First-principles data

1. Be1 Mg4 O25 Si10 (No. 13): DFT (r2SCAN) r2SCAN electronic dielectric constant 2.23
2. Be1 Ga1 N1 S1 (No. 156): DFT (r2SCAN) r2SCAN electronic dielectric constant 5.55
3. Al3 N5 Zn1 Zr1 (No. 160): DFT (r2SCAN) r2SCAN electronic dielectric constant 5.72
4. Ba1 Nb1 O6 Ta1 (No. 143): DFT (r2SCAN) r2SCAN electronic dielectric constant 3.81
5. Cl2 Fr4 Se1 (No. 65): DFT (r2SCAN) r2SCAN electronic dielectric constant 3.11
6. Ca1 Co2 O4 (No. 62): DFT (r2SCAN) r2SCAN electronic dielectric constant 7.51
7. F5 O1 Ti1 Y1 (No. 107): DFT (r2SCAN) r2SCAN electronic dielectric constant 2.30
8. ordered Mg0.5Hg0.5O (No. 166): DFT (r2SCAN) r2SCAN electronic dielectric constant 4.89
9. B2 Cu2 S1 Se3 (No. 5): DFT (r2SCAN) r2SCAN electronic dielectric constant 8.61
10. As1 P1 Sr1 Th1 (No. 216): DFT (r2SCAN) r2SCAN electronic dielectric constant 11.18
11. ordered Mg0.5Zn0.5F2 (No. 119): DFT (r2SCAN) r2SCAN electronic dielectric constant 2.06
12. O3 Rh1 Sc1 (No. 148): DFT (r2SCAN) r2SCAN electronic dielectric constant 6.49
13. alphaII-VO(PO4): DFT (r2SCAN) r2SCAN electronic dielectric constant 4.43
14. Cu2ZnO2 (I4/mmm): DFT (r2SCAN) r2SCAN electronic dielectric constant 3.90
15. Ag2 Mg1 Te2 (No. 43): DFT (r2SCAN) r2SCAN electronic dielectric constant 8.24
16. Cd2 Sn1 Te3 (No. 160): DFT (r2SCAN) r2SCAN electronic dielectric constant 10.42